Simulation summary

With r²SCAN+U, we obtain for CuFeO2 (space group P41212) a density of 5.05 g/cm³. In the lab, CuFeO2 (delafossite, R-3m) shows a density of 5.52 g/cm³ (synthetic). With r²SCAN+rVV10, we obtain for Ru3As2 (ruthenium arsenide) (space group P21/m) a density of 10.37 g/cm³, a formation energy ΔEcp relative to the most competing phases of 144 meV per atom, an E_coh of 5.38 eV/atom and a DOS at EF of 0.60 per eV per atom.